Computed values

[r2SCAN+SOC] orthorhombic NbW (010) (Cmmm), 13.5 Å thick: near-Fermi-level density of states (DOS, window half-width ≈ 0.2 eV) = 0.749 states/eV per atom
[DFT-LDA] α-AgF2, 2D form, 2-layer stack: near-Fermi-level density of states (DOS, window half-width ≈ 0.2 eV) = 0.544 states/eV per atom
[DFT (PBE)] melonite (NiTe2), (10-10) facet, 10.0 Å thick (remark: doubtful): near-Fermi-level density of states (DOS, window half-width ≈ 0.2 eV) = 0.519 states/eV per atom
[DFT (PBE)] hexagonal MoP: near-Fermi-level density of states (DOS, window half-width ≈ 0.2 eV) = 0.405 states/eV per atom, average electron speed at the Fermi level = 6.025 10⁵ m/s
[PBE+D3(BJ)] trigonal In2NAs (P3m1): near-Fermi-level density of states (DOS, window half-width ≈ 0.2 eV) = 0.189 states/eV per atom, average electron speed at the Fermi level = 3.899 10⁵ m/s
[DFT (PBEsol)] alpha-ZrSi (Pnma), (010) surface, 9.5 Å film (remark: doubtful): near-Fermi-level density of states (DOS, window half-width ≈ 0.2 eV) = 0.380 states/eV per atom
[DFT-LDA] trigonal IrPd3 (10-10) (P-3m1), 4.7 Å thick: near-Fermi-level density of states (DOS, window half-width ≈ 0.2 eV) = 1.407 states/eV per atom
[DFT-LDA] cubic Li3Cd (110) (Fm-3m), 11.6 Å thick: near-Fermi-level density of states (DOS, window half-width ≈ 0.2 eV) = 0.465 states/eV per atom
[PBE+D2] tetragonal CaFeCoP2 (100) (I-4m2), 5.7 Å thick (remark: doubtful): near-Fermi-level density of states (DOS, window half-width ≈ 0.2 eV) = 0.948 states/eV per atom
[DFT (PBEsol)] tetragonal RuCuAg (I4mm): near-Fermi-level density of states (DOS, window half-width ≈ 0.2 eV) = 0.887 states/eV per atom, average electron speed at the Fermi level = 3.976 10⁵ m/s
[DFT-LDA] orthorhombic TiB (001) (Pnma), 4.5 Å thick: near-Fermi-level density of states (DOS, window half-width ≈ 0.2 eV) = 1.020 states/eV per atom
[rev-vdW-DF2] YScPb (I4/mmm), (100) surface, 9.0 Å film: near-Fermi-level density of states (DOS, window half-width ≈ 0.2 eV) = 1.510 states/eV per atom
[DFT-LDA] orthorhombic Mo2AsP (Pmn2_1): near-Fermi-level density of states (DOS, window half-width ≈ 0.2 eV) = 0.579 states/eV per atom
[DFT-LDA] rock-salt LuBi (001) (Fm-3m), 15.3 Å thick: near-Fermi-level density of states (DOS, window half-width ≈ 0.2 eV) = 0.144 states/eV per atom
[PW91] trigonal AuFeTe2 (P-3m1) (remark: doubtful): near-Fermi-level density of states (DOS, window half-width ≈ 0.2 eV) = 0.884 states/eV per atom, average electron speed at the Fermi level = 2.719 10⁵ m/s
[PBE+D3(BJ)] Cu, (110)-oriented slab, thickness ≈ 11 Å, Sb substituted for the outermost Cu: near-Fermi-level density of states (DOS, window half-width ≈ 0.2 eV) = 0.305 states/eV per atom
[DFT (PBEsol)] orthorhombic TiW (100) (Cmmm), 6.3 Å thick: near-Fermi-level density of states (DOS, window half-width ≈ 0.2 eV) = 1.746 states/eV per atom
[DFT (PBEsol)] PtSn4 (Ccce): near-Fermi-level density of states (DOS, window half-width ≈ 0.2 eV) = 0.343 states/eV per atom
[DFT (PBEsol)] tetragonal Mo3MnAl2 (110) (P4mm), 4.4 Å thick (remark: doubtful): near-Fermi-level density of states (DOS, window half-width ≈ 0.2 eV) = 0.933 states/eV per atom
[DFT-LDA] tetragonal RuPd2NiGe2 (100) (P4/nmm), 7.3 Å thick: near-Fermi-level density of states (DOS, window half-width ≈ 0.2 eV) = 0.721 states/eV per atom
[r2SCAN meta-GGA] orthorhombic TaNb3N4 (Imm2): near-Fermi-level density of states (DOS, window half-width ≈ 0.2 eV) = 0.171 states/eV per atom
[DFT (PBE)] monoclinic Pt5PdSi3 (100) (C2), 18.4 Å thick (remark: doubtful): near-Fermi-level density of states (DOS, window half-width ≈ 0.2 eV) = 0.371 states/eV per atom
[DFT-LDA] monoclinic Nb3Mo4 (C2/m): near-Fermi-level density of states (DOS, window half-width ≈ 0.2 eV) = 0.540 states/eV per atom
[DFT (PBEsol)] TiPdSi2 (Pmn21), (010) surface, 17.2 Å film: near-Fermi-level density of states (DOS, window half-width ≈ 0.2 eV) = 0.511 states/eV per atom